Calculations on a gain peak (mostly the symmetric P-H stretch of PH2 bonded to Si) in the infrared difference spectrum (after less before, reacting groups only, field normal to the surface, 20 cm-1 line width) of the step PH3(g) → PH2* + H* (at an adatom and the nearest rest atom (bare Si and bare Si)) on clean Si(111)-2×2 with adatoms (simulation cell of 1.5 nm²) with r2SCAN+rVV10 (remark: not checked against measurements; this method's intensities are noisy on Si and Ge, and weak ones by twofold or more; the product may have lower forms) yield an increase in infrared intensity per cell (equivalent single line of the same height) of 2.8 km/mol.

Calculations on a gain peak (mostly the rock of CH3 bonded to O) in the infrared difference spectrum (after less before, reacting groups only, field normal to the surface, 20 cm-1 line width) of the step O-H* + SiPh(OMe)3 → O-SiPh(OMe)2* + MeOH on amorphous SiO2 slab bearing 4.1 OH per square nanometer of surface (simulation cell of 1.5 nm²) with r2SCAN+rVV10 (remark: not checked against measurements; one small patch, and a learned potential made the glass; the product may have lower forms) yield an increase in infrared intensity per cell (equivalent single line of the same height) of 28 km/mol.